Calculated properties

Compound & Space group & Theory & Field gradient Vzz (Ru) [×10²¹ V/m²] & Field gradient's asymmetry (Ru) & Quadrupole coupling size (Ru) [MHz] & Highest NQR line (Ru) [MHz] \\
\hline
Mn₂Fe₂Ru & C2/m, monoclinic & DFT-r2SCAN & 3.61 & 0.43 & 40.2 & 11.7 \\